Within r²SCAN+SOC, a (100)-oriented surface of Zr2AuAg (space group #139) (thickness t = 10.6 Å) is found to have a computed band gap of 0.00 eV.
Within GGA-PBEsol, Cu2Pt3Ag4 (space group #44) is found to have a formation energy of 0.03 eV per atom.
Zr substituting for Bi (site 2 of 2) in a sheet of SnGeBi4Te8 (1 in 8) was studied in r²SCAN+rVV10, where its substitution energy equals -1.33 eV.
Within MACE-MPA-0 (machine-learned potential), Fe2Pd6Au (space group #69) is found to have a shear modulus (Hill average) of 55.72 GPa, a Young's modulus (Hill average) of 149.5 GPa, a Poisson's ratio (Hill average) of 0.342, a longitudinal speed of sound in a polycrystal of 4.474 km/s, a transverse speed of sound in a polycrystal of 2.194 km/s and an elastic Debye temperature of 296.8 K.